1. B4 magnesium sulfide, hexagonal wurtzite as starting point: DFT-LDA (remark: doubtful: it includes the strain energy of another functional's geometry) energy relative to the P63mc structure -7.87 meV/atom